Calculated properties

Formula; Method; Remark; Shortest Cu–Cu interatomic distance [Å]
the Σ57 (871)[-111] symmetric tilt grain boundary in fcc Cu; r²SCAN; "a lower structure may exist; may depend on the cell's size"; 2.29